DFT results

According to MACE-MPA-0 (machine-learned potential), BiCu2Cl in R3m, #160 has a wavenumber of the lowest-lying optical phonon at the Brillouin zone centre (negative if imaginary) of 34.98 cm^-1.

According to MACE-MPA-0 (machine-learned potential), MoTaHfC3 in P3m1, #156 ([1-100], [11-20] shear strain component = +4.5%) has an energy difference ΔE with respect to the unstrained lattice of 13.28 meV/atom and a shear stress component of 8.351 GPa.